formula; functional; remark; electron barrier height [eV]; hole barrier height [eV]
cubic La(100) contact on Cu₂ZnSnS₄(100); r2SCAN+rVV10 with HSE06 band edges; this method failed a lab check: a barrier's change between two metals on one substrate; 0.248; 1.08
WSi₂(001) contact on SrV₂O₆(100); r2SCAN+rVV10 with HSE06 band edges; this method failed a lab check: a barrier's change between two metals on one substrate; 0.491; 3.71
LaGa₂(101̄1) contact on AgScO₂(011̄2), coincidence cell 2; r2SCAN+rVV10 with HSE06 band edges; this method failed a lab check: a barrier's change between two metals on one substrate; 0.969; 2.55
ScGe(010) contact on MoO₃(100); r2SCAN+rVV10 with HSE06 band edges; this method failed a lab check: a barrier's change between two metals on one substrate; 0.217; 2.99